Compound, Symmetry, Case, Method, Remark, Result
initially clean Al(110) after adsorption of 26.7 O atoms per nm², -, "reaction O(g) → O(surface), 0.90 nm² surface cell", rev-vdW-DF2//r2SCAN+rVV10, "r2SCAN+rVV10 missed its lab check; a rebuilt layer, which a real surface needn't reach", mean energy of reaction for building up this coverage from zero -8.06 eV
low-cristobalite SiO2 (101) facet terminated by single silanols at 4.9/nm², -, "surface O atom (bonded to Si, and to Mo of the adsorbate; 0.4 Å below the adsorbate-free surface's top heavy atom) beside the adsorbed product of the step O-H* + Mo(NtBu)2(NMe2)2 → O-Mo(NtBu)2(NMe2)* + HNMe2, coverage 0.61 × 10¹⁴ cm⁻²", HSE06 ΔSCF on r2SCAN+rVV10 geometries, "its lab check passed, but had no case like this; the product may have lower forms", "O 1s core ionization energy (relative to the vacuum level of the surface with no adsorbate, calibrated using one experimental peak) 536.60 eV; ΔEB(O 1s) relative to the substrate line -1.35 eV"
wurtzite AlN co-doped with Mg (16.7% of cation sites) and Hf (16.7% of cation sites), -, "(0001) layer biaxially strained by -3%, one quasi-random Al32Mg8Hf8N48 structure, one polar domain", DFT (LDA), not checked against measurements, "piezoelectric modulus e33 1.66 C/m2; piezoelectric modulus e31 -0.78 C/m2; piezoelectric modulus e15 -0.57 C/m2; effective piezoelectric stress coefficient e31,f of a clamped film -1.49 C/m2"
amorphous InGaZnO4, -, "In atom (bonded to 6 O; 3.88 Å from the defect) at an O vacancy holding one H (charge +1; as H on metal; the missing O was bonded to 2 In and 1 Zn; nearest metals In at 2.0 Å, In at 2.2 Å, Zn at 2.6 Å, Ga at 3.4 Å and Ga at 3.6 Å)", LAK on r2SCAN geometries, "such values missed their lab check, which had only other elements; a learned potential made the glass; includes a lasting rearrangement of the glass", nuclear quadrupole interaction constant C_Q(¹¹⁵In) -220 MHz
cubic InP, F-43m, "B_In, N_defect = 1E+20 cm-3, zero defect charge", HSE06 (partly with r2SCAN force constants) + T-matrix and Boltzmann transport, the same calculation in r2SCAN missed its lab check, lattice thermal conductivity at room temperature with a boundary scattering length of 20 nm 3.69 W/(m K); lattice thermal conductivity at room temperature with a boundary scattering length of 100 nm 8.00 W/(m K); lattice thermal conductivity at room temperature with a boundary scattering length of 1000 nm 16.6 W/(m K)
isolated neutral Mo–Sn atom pair, -, "different orbitals for different spins, lowest state found", scalar-relativistic PBE0, unlike r2SCAN's, net number of unpaired electrons at 0.4 Å 2
"aqueous cleavage of the Sn-O bond of Sn(OH)3-OZn(OH)(H2O)2 (a cluster model of an oxide of In, Ga, Zn or Sn, such as IGZO or ITO) by H2O2 (keeping its O-O bond)", -, "3 additional explicit water molecules, 1 M etchant, pathway in which the metal first binds the incoming group", PBE0-D3(BJ)/SMD//B3LYP-D4, "this method missed its lab check; another path, with a much lower barrier, may be taken instead; the metal has fewer neighbors than in many solids, so may react far more easily than its film; the metal may hold too few waters; ωB97M-V's barriers on metals are below measured ones; forms with a further bridge, which can be much lower, were left out", Gibbs free energy of activation ΔG‡ at 25 °C for the greatest climb from the reactants or any previously reached minimum 48.1 kJ mol⁻¹; common logarithm of the transition-state theory (TST) rate per bond per second in 1 molar etchant at 25 °C 4.4
HfO2, P42/nmc, interstitial Ta, r2SCAN with HSE06 band edges, a lower state may be missing; an unsure finite-size correction, "zero-phonon transition energy for hole capture by the q = +3 defect 3.56 eV; relaxation energy E_rel (hole capture, initial charge +3) 0.72 eV; avg. phonon energy (h⁺ capture at q = +3) 60 meV; HR factor S, lower limit (h⁺ capture, charge state +3) 11.9; classical barrier ΔEb for non-radiative hole capture in the +3 charge state 2.82 eV; 300 K emission peak width (FWHM) for capture of a VBM hole by the +3 charge state 0.54 eV"
wurtzite ZnO, -, "La_Zn, in the q = +1 charge state", DFT-PBEsol, -, on-site IFC of La (softest axis) 13.2 eV/Å²; La self-force constant in the principal direction of intermediate stiffness 15.6 eV/Å²; on-site force constant of La along the stiffest direction 15.6 eV/Å²
H/Ge(100)-(2×1) at one H per dimer atom, -, "Ge2H6 adsorbed, 1.28 nm² supercell", transition-state theory on r2SCAN+rVV10, not checked against measurements, "log10[k_des,mol (s⁻¹)] at 150 °C 12.5"
interstitial H in amorphous In-Zn-O with an In/Zn atomic ratio of 5/1, -, "model 4 (174 atoms/cell), Fermi level at EC, reservoir ½H2", DD-PBE0, a learned potential made the glass; not checked against measurements; includes a lasting rearrangement of the glass, "defect formation energy at the lowest-energy site (q = -1, OH beside two trapped electrons) -0.45 eV"
fluorine incorporated in place of oxygen in an amorphous In-Zn-O network (In-to-Zn ratio of 1 to 3), -, "former O site (originally In/In/Zn/In neighbors at 2.08/2.11/2.15/2.35 Å), EF at CB edge, vs. 1/2 F2 and 1/2 O2", DFT-HSE06, a learned potential made the glass; not checked against measurements; one site in one model; in a larger cell the conduction band may take its electrons, defect formation energy E^f[X^q] for q = -1 2.16 eV
regular Si atom (as a self-trapping site) near the interface of monoclinic HfO2(001) on amorphous SiO2, -, "0.6 Å into the amorphous SiO2 from interface 1, at a site bonded to 4 O, Fermi level at the VBM of monoclinic HfO2", DFT-HSE06, one site in one model; the carrier is trapped on other atoms nearby; not checked against measurements, formation energy relative to the as-built neutral site at charge +2 -2.28 eV; formation energy relative to the as-built neutral site at charge +1 -0.96 eV; formation energy relative to the as-built neutral site at charge -1 5.68 eV
"loss of a C atom from CCCCC* to the Rh(111) surface, leaving CCCC* + C*", -, -, rev-vdW-DF2, not checked against measurements, "reaction energy relative to isolated adsorbed species, without coadsorbate interactions -0.23 eV"
tetragonal (P42/nmc) ZrO2 with Sn on 18.8% of the cation sites, -, "stress-free, one quasi-random Zr26Sn6O64 cell", HSE06 on r2SCAN+rVV10 geometries, not checked against measurements, calculated E_gap (counting any defect levels) 5.37 eV
bare Ru(0001), -, "reaction Hf(NO3)4 → HfN4O11* + O* (in which further bonds part too), 1.01 nm² cell, gas at 10 Pa", transition-state theory on r2SCAN+rVV10, this method missed its lab check on sticking probabilities; an upper limit; no saddle was found, decadic logarithm of the reaction probability per incident molecule at 250 °C 0.0
rutile TiO2 with 6 Ti replaced by Hf in a supercell of 8 formula units, -, "space group Cm, single quasi-random configuration, relaxed stress-free cell, referred to ideal rutile axes with a ≤ b", DFT (LDA), "not checked against measurements; the cell is polar, so this may be a frozen ferroelectric's response; undoped rutile TiO2 comes out much too soft; includes local shifts around the defects", polarization estimated from nominal ionic charges 5.9 μC/cm2
HCHO adsorbed on monolayer MoS2 (freestanding), -, "coverage 0.72 × 10¹⁴ cm⁻², molecular state", HSE06-D3//r2SCAN+rVV10, not checked against measurements, E_ads (negative for stable adsorption) -0.23 eV
x = 1.5 composition of a-SiOₓ modeled by Si44O66, -, "reaction Si-O + H2O → Si-OH + H-O of one molecule with one Si-O bond, at one 1.64 Å bond picked for a low transition state, with the attacked Si bonded to 3 O and 1 Si, and the leaving O to 2 Si at an angle of 141° to the bond, with the molecule beside it, before it reacts", r2SCAN+rVV10, the glass is a bond-switching model, internuclear distance r between the attacked silicon and the leaving oxygen 1.64 Å; distance of the molecule's oxygen atom from the attacked silicon atom 3.99 Å; O(molecule)–H(transferred) distance 0.97 Å; leaving O–transferred H separation 3.49 Å
H-terminated Si0.5Ge0.5(100)-(2×1) with one H per dimer atom, -, "reaction Si-H* + TiCl4 → Si-TiCl3* + HCl (ligand exchange on a hydrogen-ended surface), 1.22 nm² surface cell", rev-vdW-DF2//r2SCAN+rVV10, not checked against measurements; one random arrangement of the alloy, "energy barrier measured from the adsorbed state 1.47 eV; ETS − E(separated reactants) 1.13 eV; reverse barrier from the adsorbed products 0.25 eV; overall activation energy, largest rise from any state to a later one, with desorption included 1.47 eV"
a-In-Zn-O (cation ratio In:Zn = 1:5), -, "In atom (neighbours O at 2.08, 2.09, 2.13, 2.14 and 2.18 Å; nearest metal Zn at 2.85 Å; 5.18 Å from the defect) at an O vacancy holding one H (charge 0; as H on metal; the missing O was bonded to 2 In and 1 Zn; nearest metals In at 2.3 Å, Zn at 2.5 Å, Zn at 2.6 Å, In at 2.7 Å and In at 2.8 Å)", HSE06 on r2SCAN geometries, a learned potential made the glass; the structure isn't a minimum in HSE06; this form is never the stable one in HSE06, s-orbital spin population in the atom's PAW sphere 0.003 electrons; l = 1 projected spin population in the atom's PAW augmentation sphere 0.003 electrons; local d spin magnetization in the PAW sphere 0.001 electrons
gaseous HfHCl⁺, -, "doublet, cation of: chlorohydridohafnium", ωB97X-D3(BJ), -, ZPVE 0.175 eV
"Ta_Ir in IrSi(011) (Si-terminated, site depth 0.8 Å)", -, b < a < c setting, BEEF-vdW on rescaled rev-vdW-DF2 geometries, the same calculation in rev-vdW-DF2 missed its lab check on pure metals, energy to replace one iridium atom with tantalum using the elemental solids as reservoirs 1.16 eV; energy change on moving the impurity to this site from an equivalent site 3.5 Å below the surface 0.33 eV
amorphous Si4O5N2, -, "one Cl2 molecule, at one cell's lowest site, centred 2.42 Å from the nearest atom of the undisturbed glass, closest contact Cl to O 2.84 Å, at rest", r2SCAN+rVV10, "a learned potential made the glass; for the intact gas, which may also react with the glass", sum of the net Bader charges of the molecule's atoms -0.02 e; intramolecular bond length 1.997 Å; maximum host-atom displacement 0.32 Å; deformation energy of the glass 0.20 eV
YAlGe, Cmcm, "r2SCAN-relaxed structure, a < c < b", LAK, -, "ballistic-limit conductance per cross-sectional area, current crossing the (111) plane 0.400 ×10¹⁵ S/m²"
pristine W(110), -, "reaction MoCl5 → MoCl4* + Cl* at a full inhibitor layer of acetic acid (bound by AcOH → C2H3O2* + ½ H2; 7.4 per nm²), less one molecule per cell,, A = 1.48 nm², P = 10 Pa", transition-state theory on optB88-vdW//r2SCAN+rVV10, "not checked against measurements; a product has no bond to the surface, and might desorb; each molecule is taken to wait as the bound ion; the inhibitors move aside, over an unknown barrier; with estimated vibrations", "lg(k_rev/s⁻¹), T = 400 °C 4.9"
Fe(CO)3(NH3)⁻ formation through loss of neutral CO in DEA to gaseous Fe(CO)4(NH3), -, -, B2GP-PLYP-D3(BJ)//ωB97X-D3(BJ), not checked against measurements; the double hybrid and the other functionals disagree, thermochemical threshold Eth(0 K) 2.75 eV
SiC, P63mc, "Mo on Si's site at the Si core of the basal 90° Shockley partial, 4H polytype, Burgers vector 1/3⟨1-100⟩, line along ⟨11-20⟩, glide plane (0001), core structure: glide set, with the double-period reconstruction, one defect per 12.3 Å of line", HSE06 on r2SCAN geometries, not checked against measurements, ε(0/-1) − E_VBM in the bulk 3.08 eV
"Ga-doped layered hexagonal Al0.67Sc0.33N (8.33% of cation sites, layers held flat)", -, "in-plane cell vectors of the wurtzite phase's (0001) plane scaled by +1% biaxial strain, one special quasi-random Al28Sc16Ga4N48 cell", r2SCAN+rVV10, -, N effective coordination number 3.8; mean bond length around N 1.936 Å
P2 adsorbate on the silicon-terminated (112) face of tetragonal-phase MoSi2, -, -, rev-vdW-DF2, the surface itself rearranges, adsorbate net charge from Bader charge analysis -1.30 e; ΔΦ (after minus before adsorption) at one adsorbate per 1.24 nm² 0.05 eV; highest unscaled harmonic adsorbate frequency ω_max 386 cm⁻¹
In atom inserted into amorphous Si2N2O, -, "charge state +1, averaged over cells", DD-PBE0 on r2SCAN geometries, not checked against measurements; a learned potential made the glass; a lower path may be missing, migration barrier over 10 Å from the lowest-energy site 4.39 eV
gaseous InMe2(OAc), -, name: (acetato)dimethylindium, binary-encounter-Bethe (BEB) theory on Hartree-Fock orbitals with an ωB97M-V threshold, not checked against measurements, "rate coefficient for ionization by electron impact (Maxwell–Boltzmann distribution, k_BT_e = 2 eV) 2.5e-16 m³/s; rate coefficient for ionization by electron impact (Maxwell–Boltzmann distribution, k_BT_e = 3 eV) 2.3e-15 m³/s; rate coefficient for ionization by electron impact (Maxwell–Boltzmann distribution, k_BT_e = 5 eV) 1.7e-14 m³/s; rate coefficient for ionization by electron impact (Maxwell–Boltzmann distribution, k_BT_e = 10 eV) 9.8e-14 m³/s"